DFT results

Task: estimate the r²SCAN result for C1 Co1 Er1 (space group P4$_{2}$/mmc).
Answer: density of states at the Fermi level 0.27 per eV per atom

Task: estimate the r2SCAN + SOC result for Hg2SnSe4 (space group I-42m).
Answer: energy separation of the spin-split valence bands 0.00 meV, valence-band spin-splitting constant 0.05 eV Å, spin splitting Δ$_{CB}$ 0.00 meV and spin-splitting strength α in the conduction band 0.10 eV Å

Task: estimate the r²SCAN result for Hf1 Pd1 Rh1 Zn1 (space group F$\bar{4}$3m).
Answer: average Bader volume per Hf atom 12.5 Å³, average Bader volume per Rh atom 19.2 Å³, average Bader volume per Pd atom 18.2 Å³ and average Bader volume per Zn atom 12.4 Å³

Q: What does r2SCAN+rVV10 shifted to the HSE06 gap give for Br1 Dy1 H2 O2 (space group P2$_{1}$/m)?
A: The 589 nm index of refraction with vibration direction approximately normal to (100) is 1.87, the refractive index for 589 nm light polarised parallel to the b-axis is 1.94 and the 589 nm refractive index for polarization 4° off the c-axis is 1.96.